DFT results

tetragonal Ge2SiN4 (I-42d, No. 122), Ge-site B (BGe), 1 out of 8 by DFT (PBEsol) -> total spin magnetic moment of the cell 0.999 μ_B, largest local magnetic moment (spin contribution) 0.082 μ_B
Al2PAs (R3m), (11-20) surface, 3.9 Å film by HSE06 hybrid DFT -> electron affinity 3.50 eV
rhombohedral NaCrSe2 (11-20) (R-3m, No. 166), thickness t = 5.6 Å by r2SCAN meta-GGA -> work function 4.35 eV
TaMo3S8 (P-6m2), neutral Ta-on-Mo antisite (site 1 of 2), 36-atom cell by PBE+D3(BJ) -> mean outward NN displacement Δr around the defect 0.034 Å, largest atomic shift in the host crystal 0.039 Å
hexagonal GeSb4Te7 (P-3m1, No. 164), Sb-site Bi (BiSb) (site 2 of 2), 1 out of 16 by rVV10 -> theoretical occupied-unoccupied gap 0.160 eV
HfSn2SSe5 (Cm) by r2SCAN+D3(BJ) -> cell volume per atom 25.7 Å³ per atom
half-Heusler YAuSn (F-43m), (110) surface, 4.7 Å film by HSE06 hybrid DFT -> theoretical direct gap Eg,dir 0.790 eV
cubic Mo (Im-3m, No. 229), substitutional Mn impurity (MnMo), 1 out of 32 by DFT (PBE) -> length of lattice vector a 3.153 Å, average bond length at the dopant site (8 nearest neighbors) 2.733 Å, ΔV_atom/V_atom -0.585 %